Computed values

r2SCAN+rVV10 gives ordered Mg0.25Zn0.75Se in I-42m, no. 121 a bulk modulus of 63 GPa.
HSEsol gives Al4SnS8 in R3m, no. 160 a volume of 19.0 Å³/atom.
G0W0 from r2SCAN gives Cs2NaBiBr6 in Fm-3m an electrons' onset of fast impact ionisation by G0W0 of 8.78 eV, a computed band gap by G0W0, as the ionisation rates use it of 5.11 eV, a holes' onset of fast impact ionisation by G0W0 of 9.5 eV and a lifetime of electrons 15 eV above the conduction bottom by G0W0 of 1.40 fs.
r2SCAN+rVV10 gives the (011) surface of BiInS2 in Pmc21, no. 26 a surface energy of 0.53 J/m2.